Ag2CaSiS4 in Pmn21 was studied in DFT (r2SCAN), where its calculated electronic band gap equals 2.32 eV.

the tantalum antimonide Ta<sub>5</sub>Sb in P2/m was studied in hybrid DFT (HSE06), where its calculated electronic band gap equals 0.00 eV.

Experimentally, GaInO3 (β-Ga2O3 type, C2/m) has a band gap of 3.3 eV (approximate). the gallium indium oxide GaInO<sub>3</sub> in P2/m was studied in AM05, where its calculated electronic band gap equals 0.61 eV.

intermetallic RhCoRu<sub>2</sub>Ni<sub>2</sub> in Cm (at 4 gigapascals) was studied in DFT (r2SCAN), where its calculated electronic band gap equals 0.00 eV.

Within hybrid DFT (HSE06), NbTa5Mo6 in Immm (at 9 GPa) is found to have a calculated electronic band gap of 0.00 eV.

Within r²SCAN+D3(BJ), C20H14F4O4 in P-1 is found to have a calculated electronic band gap of 2.61 eV.

Si<sub>7</sub>C in Pmm2 was studied in DFT (PBEsol), where its calculated electronic band gap equals 0.00 eV.

B<sub>2</sub>SbAs in P3m1 was studied in DFT (PBEsol), where its calculated electronic band gap equals 0.54 eV.

Within rev-vdW-DF2, AuAsS in Pca2<sub>1</sub> (under biaxial strain of +3% in the (001) plane) is found to have a calculated electronic band gap of 0.34 eV.

Ti<sub>3</sub>SeTe<sub>5</sub> in P3m1 (with the lattice vectors of Zr<sub>3</sub>SeTe<sub>5</sub>) was studied in r²SCAN+D3(BJ), where its calculated electronic band gap equals 0.00 eV.

Within DFT (PBEsol), IrNi4CuAl4 in Cm is found to have a calculated electronic band gap of 0.00 eV.

Within DFT (PBEsol), intermetallic AgIn<sub>8</sub> in I4/mmm (at 2 gigapascals) is found to have a calculated electronic band gap of 0.00 eV.

Within optPBE-vdW, orthorhombic PVO<sub>4</sub> in Cmcm (collinear uudd ordering) is found to have a calculated electronic band gap of 0.20 eV.

Within GW (G₀W₀@HSE06), Li<sub>8</sub>SnSiO<sub>8</sub> in Amm2 is found to have a calculated electronic band gap of 6.86 eV.

the indium aluminum nitride InAl<sub>5</sub>N<sub>6</sub> in P3m1 (under biaxial strain of -3% in the (0001) plane) was studied in HSE06@PBE, where its calculated electronic band gap equals 2.31 eV.

Within DFT (r2SCAN), Zr2PbP in P63/mmc (-1.5% biaxial strain in the (10-10) plane, other dimensions held) is found to have a calculated electronic band gap of 0.00 eV.

Within DD-r²SCANH, the zinc nitride ZnN<sub>6</sub> in C2 (under biaxial strain of -1% in the (001) plane) is found to have a calculated electronic band gap of 6.80 eV.

Sn<sub>3</sub>Ge<sub>3</sub>Cl<sub>16</sub> in P1 (+1.5% uniaxial deformation along [100]) was studied in rev-vdW-DF2, where its calculated electronic band gap equals 1.56 eV.

Within DFT (r2SCAN), Sr2FePtO6 in R-3 (on the lattice of Ca2FePtO6) is found to have a calculated electronic band gap of 0.00 eV.

IF<sub>5</sub> in Cmc2<sub>1</sub> (at 3 gigapascals) was studied in r²SCAN+D3(BJ), where its calculated electronic band gap equals 4.95 eV.

Ir3Ru4 in Imm2 was studied in DFT (r2SCAN), where its calculated electronic band gap equals 0.00 eV.

Within hybrid DFT (HSE06), CrPSe<sub>3</sub> in C2/m is found to have a calculated electronic band gap of 0.00 eV.

Within OFR2, Cs<sub>2</sub>ZrClBr<sub>5</sub> in I4mm is found to have a calculated electronic band gap of 2.85 eV.

Within DD-RSH-CAM, Si<sub>2</sub>CN<sub>4</sub> in Aea2 is found to have a calculated electronic band gap of 7.42 eV.

Within DFT (PBEsol), intermetallic ZrCu<sub>4</sub>Cd in F-43m (with the lattice vectors of ZrCu<sub>4</sub>Zn) is found to have a calculated electronic band gap of 0.00 eV.

Within LAK, K2CN2 in C2/m is found to have a calculated electronic band gap of 3.76 eV.

intermetallic Mg<sub>4</sub>IrPtAl<sub>2</sub> in P-6m2 (+2% (0001) biaxial strain, out-of-plane dimension fixed) was studied in SCAN+rVV10, where its calculated electronic band gap equals 0.00 eV.

Within evGW0@r²SCAN, Ge2SeTe in Pmn21 (+2.4% biaxial strain in the (010) plane, other dimensions held) is found to have a calculated electronic band gap of 1.18 eV.

Within hybrid DFT (HSE06), the zirconium niobium carbide Zr<sub>5</sub>NbC<sub>5</sub> in C2/m is found to have a calculated electronic band gap of 0.00 eV.

Within PBE0, the mercury lead telluride HgPbTe<sub>2</sub> in P6<sub>3</sub>mc is found to have a calculated electronic band gap of 1.51 eV.

Mg2Hg4Se5S in P1 was studied in DFT (LDA), where its calculated electronic band gap equals 0.00 eV.

Within WC, RhSn in P213 is found to have a calculated electronic band gap of 0.00 eV.